First-principles data

formula	symmetry	theory	result
CaZn$_8$	I4/mmm	r2SCAN	Ca 3d PDOS at E$_F$ (states/eV/Ca atom) 0.53; Zn 3d PDOS at E$_F$ (states/eV/Zn atom) 0.006
Ir$_2$Al$_5$	P6$_3$/mmc	r2SCAN	mean atomic volume 15.4 Å3/atom
Cu$_3$MoO$_5$(SO$_4$)	Pnma	r2SCAN	ΔE$_f$ -1.34 eV atom⁻¹
NiCuIn4	I4/mcm	r2SCAN	interband ε$_2$ at 3 eV 15; interband ε$_2$ at 5 eV 4.5